Computed values

According to DFT (r2SCAN), a (100) slab of Rb2TlBr3 (Immm) (thickness t = 9.5 Å) has an ionization potential of 5.3 eV.
At the DFT-PBEsol level, a (10-10) slab of ZnRhF6 (R-3) (thickness t = 5.8 Å) shows an ionization potential of 7.9 eV.
According to DFT (r2SCAN), a neutral missing P atom in a sheet of ZnPS3 (30-site supercell) (remark: doubtful) has an ionization potential of 5.4 eV.
At the DFT-PBEsol level, a (11-20) slab of In2Ga2BAs5 (R3m) (thickness t = 6.0 Å) shows an ionization potential of 4.7 eV.
According to hybrid DFT (HSE06), a (010) slab of La2YScO6 (P21/c) (thickness t = 8.9 Å) has an ionization potential of 6.3 eV.
According to v2-sregTM, the (11-20) surface of MgCd2Sn2Se5 (R3m) (8.1 Å film) has an ionization potential of 5.0 eV.
According to hybrid DFT (HSE06), a (110) slab of BaTiV2O8 (C2/m) (thickness t = 4.7 Å) has an ionization potential of 8.7 eV.
According to SOGGA, a sheet of Ga2TeS has an ionization potential of 5.4 eV.